First-principles data

Crystal	Symmetry	Theory	Calculated least direct gap [eV]
IrSe$_{2}$ (iridium diselenide)	Pnma	B3LYP	1.51